Simulation summary

- glassy InGaZnO₄, Zn atom (bonded to 4 O at 1.94 to 1.99 Å), pristine, quenched model 6: HSE06 on r2SCAN geometries (remark: such values missed their lab check; a learned potential made the glass) C_Q(⁶⁷Zn) -14.5 MHz